Calculated properties

According to a mean-field microkinetic model on rev-vdW-DF2 (worse than guessing on published processes), thermal ALD of ScSi on Sc/Si-terminated ScSi(010) (axes c < a < b) from Sc(MeCp)3, then Si2Cl6, then H2 (doses: 10 Pa for 2 s then 100 Pa for 10 s then 100 Pa for 10 s, with 5 s purges) (remark: this model missed its lab check; the model has no silicide that is richer in Si; growth from the precursor alone may be false; the precursor already loosens a ligand as it lands; the model has no sink for the precursor's carbon, so any that stays limits growth; some by-products' volatility is assumed; no growth of ScSi, with solid SiC favoured; that may be false, as this functional puts deposition too far uphill) has a net Sc GPC at 200 °C of 0.00 atoms/nm² and a net Sc GPC at 300 °C of 0.047 atoms/nm².